Q: What does r2SCAN give for the (10-11) surface of Ba3FeN3 (P63/m) (ending in Ba over Ba and N, from the bulk band edges)?
A: The EA is 1.6 eV.

Task: estimate the HSE06 result for the ordered Sb2Se0.75S2.25 (011) surface (P-1, no. 2) (2 S termination above Se, from the bulk band edges).
Answer: EA 4.5 eV

Task: estimate the r2SCAN result for the Ti2Mg2BaO7 (010) surface (Imm2, no. 44) (O termination above 2 Mg, from the bulk band edges).
Answer: EA 3.4 eV

Task: estimate the HSE06 result for the Na2O2 (10-11) surface (P-62m, no. 189) (a half layer of Na termination above Na and O, from the bulk band edges).
Answer: EA -0.2 eV

Q: What does HSE06 give for the TiNa2Cl4 (010) surface (Pbam, no. 55) (Cl termination above Na, from the bulk band edges)?
A: The EA is 1.6 eV.

Q: What does r2SCAN give for the CdCu2SiS4 (103) surface (I-42m, no. 121) (S termination above Si, from the bulk band edges)?
A: The EA is 4.0 eV.

Q: What does r2SCAN give for the Al4BaS7 (010) surface (Pmn21, no. 31) (BaS3 termination above 2 Al, from the bulk band edges)?
A: The EA is 2.8 eV.

Task: estimate the HSE06 result for the NdSF (001) surface (P4/nmm, no. 129) (S termination above Nd, from the bulk band edges) (remark: 4f levels left out).
Answer: EA 4.9 eV

Q: What does r2SCAN give for the WLa6O12 (0001) surface (R-3, no. 148) (3 O termination above 3 O and 3 La, from the bulk band edges)?
A: The EA is 2.2 eV.

Q: What does r2SCAN give for the (010) surface of Cs2Al2As2O7 (Imm2) (ending in Cs2O over AlO, from the bulk band edges)?
A: The EA is -0.1 eV.

Task: estimate the HSE06 result for the rutile-type ZnF2 (101) surface (F termination above Zn, from the bulk band edges).
Answer: EA 3.7 eV

Q: What does r2SCAN+rVV10 give for the ordered AgIn0.5Al0.5Se2 (101) surface (I-4, no. 82) (Ag termination above Se, from the bulk band edges)?
A: The EA is 4.6 eV.